{"compound": "rock salt cesium chloride", "system": "neutral missing Cs atom, supercell of 32 atoms", "method": "mBJ", "computed widest gap in the density of states around EF [eV]": 7.337, "computed HOMO-LUMO energy gap ΔEHL [eV]": 0.000, "observed": "undoped CsCl (Pm-3m): band gap 8.2 eV"}